Calculated properties

Crystal	Case	Functional	E_vac − EF [eV]
YNi2Cu4	(101) slab, slab thickness of about 8 Å, indexed in the ordered cell, Cu atoms nearest the surface replaced with Au	rev-vdW-DF2	5.14